Computed values

1. Zr$_{3}$GeN (001) surface (Cmcm, #63), outermost layer Zr, subsurface N: DFT (r2SCAN) work function 3.4 eV
2. TlSbP2S6 (P21), self-trapped hole: r2SCAN+rVV10 trapping energy E$_{trap}$ 0.09 eV, E$_{t}$ − E$_{v}$ 0.54 eV, energy cost of the lattice distortion 0.45 eV
3. IrRuO$_{4}$ (101) surface (I4$_{1}$md, #109), outermost layer half a layer of Ru, subsurface O and RuO$_{2}$ and, on the other side, outermost layer half a layer of Ru, subsurface O and IrO$_{2}$: DFT (r2SCAN) surface energy averaged over both terminations 2.28 J m⁻², average isotropic surface stress (positive = tensile) 0.0 N/m
4. HfCaSi$_{2}$O$_{7}$ (001) surface (C2, #5), outermost layer half a layer of O, subsurface Si, from the bulk band edges: hybrid DFT (HSE06) E$_{vac}$ − E$_{CBM}$ 4.5 eV
5. Y$_{2}$C$_{3}$O$_{9}$ (I2$_{1}$3, #199), Pm incorporated on the Y sublattice, at the allowed chemical potentials that minimize its formation energy: r2SCAN with HSE06 band edges formation energy for E$_{F}$ in the middle of the band gap 0.02 eV
6. Cu$_{2}$La$_{2}$O$_{2}$TeS (P4mm, #99), S-site vacancy, at the allowed chemical potentials that minimize its formation energy: r2SCAN with HSE06 band edges (remark: further charges may be stable) ΔE$_{f}$(q = 0) with the Fermi energy at the VBM 1.81 eV, ΔE$_{f}$(q = -1) with the Fermi energy at the VBM 3.53 eV, ΔE$_{f}$(q = -2) with the Fermi energy at the VBM 5.21 eV, ΔE$_{f}$(q = -3) with the Fermi energy at the VBM 7.55 eV, ΔE$_{f}$(q = -4) with the Fermi energy at the VBM 10.03 eV
7. BaMo$_{x}$W$_{1-x}$O$_{4}$ (x = 0.25) (I4$_{1}$/a, #88), random substitutional alloy: DFT (r2SCAN) ΔE$_{f}$ -2.8 eV/atom
8. SnBa$_{2}$F$_{8}$ (010) surface (C2/m, #12), outermost layer 2 F, subsurface Ba$_{2}$SnF$_{4}$, from the bulk band edges: hybrid DFT (HSE06) ionization potential 9.1 eV
9. MgSr$_{2}$TeO$_{6}$ (C2/m, #12), Te-site vacancy: DD-RSH-CAM (+4/+3) charge transition level above the VBM 0.51 eV, (+4/+3) charge transition level below the CBM 5.87 eV, (+3/+2) charge transition level above the VBM 1.63 eV, (+3/+2) charge transition level below the CBM 4.75 eV, (-2/-6) charge transition level above the VBM 4.40 eV, (-2/-6) charge transition level below the CBM 1.98 eV
10. PdSe$_{1-x}$S$_{x}$ (x = 0.25) (P4$_{2}$/m, #84), random substitutional alloy: DFT (r2SCAN) ΔE$_{f}$ -0.4 eV/atom
11. 4H-SiC (P63mc), P on Si's site next to a vacancy of Si: DFT (r2SCAN) (remark: P_Si–v_Si can rearrange into a lower defect) (0/-1) charge transition level above the VBM 1.38 eV, (-1/-2) charge transition level above the VBM 1.96 eV, (-2/-3) charge transition level above the VBM 2.39 eV
12. Ga$_{2}$TeS$_{2}$ (I4$_{1}$md, #109), Te-site vacancy, at the allowed chemical potentials that minimize its formation energy: r2SCAN+rVV10 with HSE06 band edges (remark: further charges may be stable) ΔE$_{f}$(q = +2) with the Fermi energy at the VBM 1.59 eV, ΔE$_{f}$(q = +1) with the Fermi energy at the VBM 2.00 eV, ΔE$_{f}$(q = 0) with the Fermi energy at the VBM 2.11 eV, ΔE$_{f}$(q = -1) with the Fermi energy at the VBM 3.82 eV, ΔE$_{f}$(q = -2) with the Fermi energy at the VBM 5.93 eV
13. CuLaBaS$_{3}$ (001) surface (Pnma, #62), outermost layer Ba, subsurface S, from the bulk band edges: hybrid DFT (HSE06) E$_{vac}$ − E$_{CBM}$ 1.8 eV
14. barium tetragermanate-type BaSi$_{4}$O$_{9}$ (P321, #150), La incorporated on the Ba sublattice: r2SCAN with HSE06 band edges number of unpaired electrons (q = +1) 0.00, number of unpaired electrons (q = 0) 1
15. Ba2CaTe3 (P-3m1), Te vacancy, site 2d at 1/3 2/3 0.86: r2SCAN+rVV10 with HSE06 band edges (remark: further charges may be stable) photoluminescence linewidth at room temperature for recombination of a conduction-band electron with the defect in charge state +2 0.32 eV
16. r-Al$_{2}$Ti: DFT (r2SCAN) nearest-neighbour Al–Al distance 2.72 Å, distance between the nearest titanium and aluminum atoms 2.73 Å
17. Cr (Im-3m, #229), La at infinite dilution: DFT (r2SCAN) (remark: it replaces Cr) enthalpy of solution from the pure element 4.98 eV, dissolution energy at saturation 4.98 eV, relaxation volume ΔV$_{rel}$ 25.7 Å³ per solute atom
18. β1-AlCu$_{3}$ (Fm-3m, #225), vacancy-mediated Cu self-diffusion, path: the easiest: r2SCAN on a learned potential's paths diffusion energy barrier 0.54 eV
19. CuPt-ordered Ga$_{0.5}$Al$_{0.5}$As (01-18) surface, outermost layer GaAlAs$_{2}$, subsurface GaAlAs$_{2}$: DFT (r2SCAN) surface energy averaged over both terminations 0.79 J m⁻², average isotropic surface stress (positive = tensile) 0.6 N/m
20. Cu$_{2}$Zn$_{0.75}$Fe$_{0.25}$SiS$_{4}$ (Pmn2$_{1}$, #31), random substitutional alloy: DFT (r2SCAN) ΔE$_{f}$ -0.7 eV/atom
21. SnBeAg$_{2}$S$_{4}$ (I-4, #82), Sn-on-Be antisite: r2SCAN with HSE06 band edges (remark: further charges may be stable) zero-phonon transition energy for hole capture by the q = 0 defect 1.15 eV, lattice reorganization energy λ (h⁺ capture, initial q = 0) 0.44 eV, average phonon energy for hole capture in charge state 0 23 meV, classical NMP hole-capture barrier (initial charge state 0) 0.29 eV, free-to-bound emission peak (radiative hole capture, initial q = 0) 0.71 eV, emission linewidth at room temperature for hole capture by the 0 charge state 0.37 eV
22. Ge$_{11}$Si$_{18}$As$_{3}$ (P1, #1), neutral Si-site vacancy, lattice site 1a (0.39 0.45 0.18), μ_Si at the Si-rich limit: DFT (r2SCAN) (remark: ends as As on Si's site beside a vacancy of As) ΔE$_{f}$ without atomic relaxation 2.36 eV
23. MgP2O6 (C2/c), Mg vacancy, site 4c at 0.25 0.25 0, in the growth that favours it most: r2SCAN with HSE06 band edges (remark: further charges may be stable) ΔE$_{f}$(q = +2) with the Fermi energy at the VBM 4.70 eV, ΔE$_{f}$(q = -1) with the Fermi energy at the VBM 5.14 eV, ΔE$_{f}$(q = -2) with the Fermi energy at the VBM 8.24 eV
24. gittinsite (ZrCaSi$_{2}$O$_{7}$), P incorporated on the Si sublattice, at the allowed chemical potentials that minimize its formation energy: r2SCAN with HSE06 band edges formation energy for E$_{F}$ in the middle of the band gap -0.05 eV